First-principles data

Within r2SCAN, As3Mg2Sb (space group Cmc21, #36) is found to have a lattice parameter a of 12.86 Å, a unit-cell parameter b of 7.379 Å, a length of lattice vector c of 6.973 Å, a ρ of 3.965 g/cc, a mean nearest-neighbour (NN) spacing of 2.582 Å and an average distance d_avg from Sb to the 4 nearest atoms of 2.599 Å.